Calculated properties

DFT-PBEsol run on Nb2VCN2 (I4/mmm), (110) surface, 6.5 Å film finished: surface energy γ = 1.51 J m-2
DFT-r2SCAN run on L12 Fe3Ge (111), film 6.3 angstroms in thickness finished: magnetization M = 1.95 μB/atom
DFT-PBEsol run on MnPtSb (P4_2/mmc, No. 131) finished: formation enthalpy = -0.12 eV atom⁻¹
MACE-MPA-0 (machine-learned potential) run on Si2CGe (P3m1), B substituting for C, 1 in 9 (remark: doubtful: it relaxed to a cell whose proportions differ from the given one's by over 8%) finished: substitutional energy = -0.36 eV